First-principles data

## TiVCrMn(110) surface (space group F-43m, no. 216), t<sub>film</sub> = 4.1 Å
GGA-PBEsol results
calculated E<sub>g</sub>: 0.00 eV

## OsOBrCl (space group C2/c, no. 15)
MACE-MPA-0 (machine-learned potential) results
remark: doubtful: it includes the strain energy of another functional's geometry
formation energy from the elements: -0.69 eV atom⁻¹